Calculated properties

- spinel ZnGa2O4 (Fd-3m), Se substituting for Zn, 12.5% Se: vdW-DF-cx calculated highest occupied to lowest unoccupied eigenvalue gap 0.951 eV
- Ga₅AlAs₃Sb₃ (#6), V_Ga× (site 2 of 5), supercell of 24 atoms: LDA calculated highest occupied to lowest unoccupied eigenvalue gap 0.000 eV
- ordered Ge₀.₁₈₇₅Si₀.₈₁₂₅ (#1), V_Si× (site 3 of 7), supercell of 32 atoms: WC calculated highest occupied to lowest unoccupied eigenvalue gap 0.000 eV
- GaAl₆P₄As₃ (#44), Ga_P× (site 2 of 2), supercell of 28 atoms: DD-RSH-CAM (remark: doubtful: the moment doesn't fit the electron count, so bands are partly filled on this k-mesh) calculated highest occupied to lowest unoccupied eigenvalue gap 0.000 eV, total spin moment m_s of the cell 1.5 μ_B, largest local spin magnetic moment μ_spin 0.261 μ_B
- LiMgFeO₃ (#5), Co_Fe, site fraction 1/8: r2SCANh calculated highest occupied to lowest unoccupied eigenvalue gap 2.044 eV, total spin moment m_s of the cell 1 μ_B, largest local spin magnetic moment μ_spin 4.101 μ_B
- LiNbO3-type zinc metagermanate, Re_Ge, site fraction 1/8: HISS calculated highest occupied to lowest unoccupied eigenvalue gap 3.352 eV, total spin moment m_s of the cell 3 μ_B
- Sr3As2 (C2/m): LDA calculated highest occupied to lowest unoccupied eigenvalue gap 0.146 eV
- akimotoite (magnesium metasilicate) (#148), Pd_Mg, site fraction 1/8: HSE06 calculated highest occupied to lowest unoccupied eigenvalue gap 3.473 eV, total spin moment m_s of the cell 2 μ_B, largest local spin magnetic moment μ_spin 1.397 μ_B